Crystal & Space group & Functional & Highest plasma frequency [eV] & Ratio of the highest to the middle plasma frequency \\
\hline
Mo₆NdSe₈ & #148 & r2SCAN+rVV10 & 1.77 & 1.95 \\
CaMo₆Se₈ & #148 & r2SCAN+rVV10 & 1.12 & 1.02 \\